Within DFT-PBEsol, the point defect O_N in BeCa2N2 in I4/mmm (on 1 of 10 sublattice sites) is found to have a substitutional energy of -2.56 eV.
Within r²SCAN+SOC, the point defect Hf_Ta (site 1 of 2) in ordered Ta2W2.5Mo0.5 in P4/mmm (on 1 of 16 sublattice sites) (remark: doubtful: it includes the strain energy of another functional's geometry) is found to have a substitutional energy of 0.81 eV.
Within hybrid DFT (HSE06), the point defect P_Te in ordered YTe0.5S0.5 in R3m (on 1 of 13 sublattice sites) (remark: doubtful: it includes the strain energy of another functional's geometry) is found to have a substitutional energy of 0.13 eV.
Within DFT (r2SCAN), the point defect Fe_Mn in Co4MnY in F-43m (on 1 of 4 sublattice sites) is found to have a substitutional energy of 0.70 eV.
As substituting for Ge (site 1 of 3) in ZrTiNi2Ge4 in P4mm (1 in 16) was studied in BEEF-vdW (remark: doubtful: it includes the strain energy of another functional's geometry), where its substitutional energy equals -0.26 eV.
Within DFT-PBEsol, the point defect Sn_Ga in GaRh2CaSi in I4mm (on 1 of 5 sublattice sites) is found to have a substitutional energy of 0.35 eV.
The point defect Zr_Ca in AlAu2Ca in R-3m (on 1 of 8 sublattice sites) was studied in DFT (r2SCAN), where its substitutional energy equals 1.15 eV.
The point defect Cu_Sn in chalcopyrite SnCdAs2 (on 1 of 8 sublattice sites) was studied in hybrid DFT (HSE06) (remark: doubtful: it includes the strain energy of another functional's geometry), where its substitutional energy equals 2.48 eV.
Bi substituting for Te (next to 3 Hf) in a sheet of Hf2TiSe2Te4 (1 in 12) was studied in DFT (r2SCAN), where its substitutional energy equals 1.91 eV.
W substituting for Ge in HfGeO4 in I41/a (1 in 4) was studied in DFT (r2SCAN), where its substitutional energy equals 0.92 eV.
Within MACE-MPA-0 (machine-learned potential), the point defect Zr_Mo in gamma-MoC in P-6m2 (on 1 of 18 sublattice sites) is found to have a substitutional energy of -0.19 eV.
Within hybrid DFT (HSE06), the point defect Pt_Co (site 1 of 2) in alpha-Co2Si (on 1 of 16 sublattice sites) (remark: doubtful: it includes the strain energy of another functional's geometry) is found to have a substitutional energy of -1.13 eV.
Within DFT-PBEsol, the point defect Bi_Cd (site 3 of 4) in Zn2Cd4Se3Te3 in P3m1 (on 1 of 12 sublattice sites) is found to have a substitutional energy of 1.93 eV.
Within hybrid DFT (HSE06), the point defect Au_Zn in ZnPd4Y2Si3 in P-4m2 (on 1 of 4 sublattice sites) (remark: doubtful: it includes the strain energy of another functional's geometry) is found to have a substitutional energy of 0.84 eV.
Within TM, the point defect Al_Zn (site 2 of 3) in ordered Hg0.625Zn0.375Te in P1 (on 1 of 6 sublattice sites) (remark: doubtful: it includes the strain energy of another functional's geometry) is found to have a substitutional energy of 0.64 eV.
O substituting for C in TiNb4C4 in I4/m (1 in 16) was studied in hybrid DFT (HSE06), where its substitutional energy equals -1.68 eV.
The point defect Cl_Se (site 2 of 2) in Y5SbSe4 in C2/m (on 1 of 20 sublattice sites) was studied in DFT-PBEsol (remark: doubtful), where its substitutional energy equals 1.15 eV.
Within DFT-PBEsol, the point defect In_Zn (site 3 of 3) in ordered Mg0.375Cd0.25Zn0.375O in Pm (on 1 of 6 sublattice sites) is found to have a substitutional energy of 0.15 eV.
Within DFT (r2SCAN), the point defect P_Te in Ti2Te3 in R-3 (on 1 of 18 sublattice sites) is found to have a substitutional energy of 0.01 eV.
Sb substituting for In in rock-salt InAs in Fm-3m (1 in 27) was studied in hybrid DFT (HSE06) (remark: doubtful: it includes the strain energy of another functional's geometry), where its substitutional energy equals 0.20 eV.
Within DFT-PBEsol, the point defect Mo_Ta (site 4 of 5) in NbTa5C3 in P3m1 (on 1 of 20 sublattice sites) is found to have a substitutional energy of 0.74 eV.
The point defect Sb_Al (next to 8 Al and 4 Ti) in r-Al2Ti (on 1 of 16 sublattice sites) was studied in DFT-PBEsol, where its substitutional energy equals 1.06 eV.
Within DFT-PBEsol, the point defect Sn_As (4-fold site) in Ba3PAs in Cmmm (on 1 of 6 sublattice sites) (remark: doubtful: it relaxed to a cell whose proportions differ from the given one's by over 8%) is found to have a substitutional energy of 1.41 eV.
Within DFT-PBEsol, the point defect Sb_Cr (6-fold site) in GaCr3C2 in P63/mmc (on 1 of 24 sublattice sites) (remark: doubtful) is found to have a substitutional energy of 7.22 eV.
Ga substituting for Ge in L12 Ni3Ge in Pm-3m (1 in 8) was studied in DFT (r2SCAN), where its substitutional energy equals -0.12 eV.
The point defect Ga_Zn in ordered Mg0.75Zn0.25O in P-43m (on 1 of 4 sublattice sites) was studied in revTPSS (remark: doubtful: it includes the strain energy of another functional's geometry), where its substitutional energy equals 0.21 eV.
Within r²SCAN+SOC, the point defect Sn_Al in AlY3N in Pm-3m (on 1 of 8 sublattice sites) is found to have a substitutional energy of -0.87 eV.
The point defect Pb_Sn in SnPt6Ti in P4/mmm (on 1 of 4 sublattice sites) was studied in DFT-PBEsol, where its substitutional energy equals 1.25 eV.
The point defect In_Ga (8-fold site) in Ga3Co5 in Cmmm (on 1 of 12 sublattice sites) was studied in DFT-PBEsol (remark: doubtful: two programs disagree under PBEsol), where its substitutional energy equals 1.35 eV.
Within DFT-PBEsol, Sb substituting for Ta in Ta2Co in I4/mcm (1 in 16) is found to have a substitutional energy of 0.54 eV.
Within r²SCAN+rVV10, the point defect Mn_Cu in Cu2AgPS4 in I-42m (on 1 of 8 sublattice sites) is found to have a substitutional energy of 0.02 eV.
The point defect F_O (site 4 of 6) in NbAlO4 in P2 (on 1 of 24 sublattice sites) was studied in r²SCAN+D3(BJ)-ATM (remark: doubtful: it includes the strain energy of another functional's geometry), where its substitutional energy equals 0.86 eV.